Computed values

At the hybrid DFT (HSE06) level, the (11-20) surface of HgZnSeTe (R3m) (6.5 Å film) shows a VBM depth below vacuum of 5.75 eV.